First-principles data

r²SCAN0 run on C3IN (P21/m), at 6 GPa finished: calculated min. direct gap = 4.344 eV